First-principles data

Task: estimate the r²SCAN result for rhombohedral Hg₂Zn₃STe₄ (R3m, rhombohedral) (remark: doubtful: the gap is so narrow that the bands may be crossed or inverted).
Answer: calculated band gap Eg 0.13 eV

Task: estimate the r²SCAN result for rhombohedral TiHfCd₂O₆ (R3, rhombohedral) (+3% uniaxial strain parallel to [0001]) (remark: doubtful).
Answer: reciprocal of the direction-averaged inverse hole effective mass 1.715 m0

Q: What does r²SCAN+SOC give for tetragonal InCs₂Br₅ (P4/mmm, tetragonal) (fixed Cs₂InCl₅ cell) (remark: doubtful)?
A: The reciprocal of the direction-averaged inverse hole effective mass is 1.010 m0.

Q: What does HSEsol give for trigonal Fr₃HI₂ (P3̄m1, trigonal)?
A: The lowest ω_opt(Γ) (< 0 if imaginary) is 25.12 cm^-1.